low-density amorphous InGaZnO₄ (4.75 g/cm³), O atom (bonded to 3 In and 1 Zn; to 2 In and 1 Zn without the defect; 3.22 Å from the defect) at interstitial H (charge -1; as H on metal; nearest metals Zn at 1.7 Å, In at 1.8 Å, Zn at 2.9 Å, In at 3.2 Å and Ga at 3.3 Å) by LAK on r²SCAN geometries (remark: such values missed their lab check; a learned potential made the glass; usually not the lowest form at this charge; the sign means little, as η is near 1) -> oxygen-17 quadrupolar coupling C_Q 1.48 MHz